Computed values

At the G0W0 with the Bethe-Salpeter equation (from r2SCAN) level, ScAlCO in R3̄m shows a lowest direct excitonic transition energy from G₀W₀ and the Bethe–Salpeter equation of 2.66 eV and a calculated E_b of the optical-gap exciton of 0.19 eV.
At the G0W0 with the Wannier-Mott model (from r2SCAN) level, baddeleyite-type NbON in P21/c shows a lowest direct excitonic transition energy from G₀W₀ and the Bethe–Salpeter equation of 2.57 eV.